{"compound": "ferroelectric LiTaO₃", "system": "carbon interstitial", "method": "HSE06", "remark": "a lower state may be missing; a charge may not be stable; this method missed its lab check on levels", "PL FWHM (300 K, hole capture, initial charge -1) [eV]": 0.81}
{"compound": "Al₈SbAs₇", "space_group": "F-43m, No. 216", "system": "silver atom occupying an aluminum lattice site, an ordered alloy, on the 16e site with 4 As neighbours at a mean 2.48 Å", "method": "DD-RSH-CAM", "remark": "may be too deep", "emission FWHM at 300 K for electron capture in charge state -1 [eV]": 0.20}
{"compound": "BN", "space_group": "F-43m, No. 216", "system": "manganese atom occupying a boron lattice site", "method": "HSE06", "remark": "this method missed its lab check on levels", "emission FWHM at 300 K for electron capture in charge state 0 [eV]": 0.67}
{"compound": "rutile MgF₂", "system": "rhodium atom occupying a magnesium lattice site", "method": "DD-RSH-CAM", "PL FWHM (300 K, hole capture, initial charge 0) [eV]": 1.01}
{"compound": "rutile GeO2", "space_group": "P42/mnm", "system": "Li on Ge's site", "method": "DD-RSH-CAM", "emission FWHM at 300 K for electron capture in charge state -2 [eV]": 0.80}
{"compound": "Al₂SbAs", "space_group": "P-4m2, No. 115", "system": "boron atom occupying an arsenic lattice site, an ordered alloy", "method": "DD-RSH-CAM", "remark": "may be too deep", "emission FWHM at 300 K for electron capture in charge state -1 [eV]": 0.22}
{"compound": "MgZn3Se4", "space_group": "P-43m", "system": "Si on Se's site, an ordered alloy", "method": "DD-RSH-CAM", "PL FWHM (300 K, hole capture, initial charge -1) [eV]": 0.37}
{"compound": "Mg₃CdTe₄", "space_group": "P-43m, No. 215", "system": "antimony atom occupying a magnesium lattice site, an ordered alloy", "method": "DD-RSH-CAM", "PL FWHM (300 K, hole capture, initial charge 0) [eV]": 0.50}
{"compound": "Al₄Sb₃As", "space_group": "P-43m, No. 215", "system": "rhodium atom occupying an aluminum lattice site, an ordered alloy", "method": "DD-RSH-CAM", "remark": "a lower state may be missing", "emission FWHM at 300 K for electron capture in charge state +1 [eV]": 0.20}
{"compound": "Si₂CN₄", "space_group": "Aea2, No. 41", "system": "tungsten interstitial", "method": "HSE06", "remark": "a lower state may be missing; this method missed its lab check on levels", "emission FWHM at 300 K for electron capture in charge state +1 [eV]": 0.74}
{"compound": "Zn4SeS3", "space_group": "P-43m", "system": "C on Se's site, an ordered alloy", "method": "DD-RSH-CAM", "PL FWHM (300 K, hole capture, initial charge -2) [eV]": 0.45}
{"compound": "zincblende AlSb", "system": "palladium atom occupying an aluminum lattice site", "method": "HSE06", "PL FWHM (300 K, hole capture, initial charge -2) [eV]": 0.20}
{"compound": "ScAl₇N₈", "space_group": "Cm, No. 8", "system": "vanadium atom occupying a scandium lattice site, an ordered alloy", "method": "DD-RSH-CAM", "remark": "this method missed its lab check on levels", "emission FWHM at 300 K for electron capture in charge state +1 [eV]": 0.72}
{"compound": "zinc-blende BP", "space_group": "F-43m", "system": "Ce on B's site", "method": "DD-RSH-CAM", "remark": "not checked against measurements", "PL FWHM (300 K, hole capture, initial charge 0) [eV]": 0.19}
{"compound": "2H-MoTe2", "space_group": "P63/mmc", "system": "Pt on Mo's site", "method": "HSE06", "remark": "a charge may not be stable", "PL FWHM (300 K, hole capture, initial charge -1) [eV]": 0.23}
{"compound": "zincblende ZnTe", "system": "bismuth atom occupying a tellurium lattice site", "method": "DD-RSH-CAM", "remark": "this method missed its lab check on levels", "emission FWHM at 300 K for electron capture in charge state 0 [eV]": 0.31}